DFT results

Compound & Method & Field gradient Vzz (Ba) [×10²¹ V/m²] \\
\hline
NaZn13-type BaCu₁₃ & r2SCAN meta-GGA & 0.00 \\